Simulation summary

Q: What does DFT-r2SCAN give for Zr2SbP (P63/mmc, #194)?
A: The plasma frequency along the a axis is 2.6 eV and the c-axis plasma frequency is 2.3 eV.